First-principles data

We ran DFT-r2SCAN on HfGaS (P4/nmm) and found that its a-axis length is 3.560 angstrom, its length of lattice vector c is 8.230 angstrom, its volumetric mass density is 8.924 g/cm3 and its avg. NN distance rNN is 2.605 angstrom.